Computed values

Q: What does HSE06 ΔSCF on r2SCAN+rVV10 geometries give for a Hf atom (bonded to 4 N, and to 2 O of the surface) of intact adsorbed Hf(NMe2)4 on pristine monoclinic HfO2(-111) (adsorbed at an areal density of 0.76/nm²) (remark: its lab check passed, but had no case like this; less sure for a transition metal in a compound)?
A: The ΔEB(Hf 4f7/2) relative to the substrate line is -0.98 eV.